Simulation summary

* rhombohedral Ga₂Se₃ (R3m): r²SCAN+rVV10 enthalpy of formation -0.61 eV atom⁻¹ [measured: Ga2Se3 (phase not stated): formation enthalpy = -406 kJ/mol (298 K, emf cell)]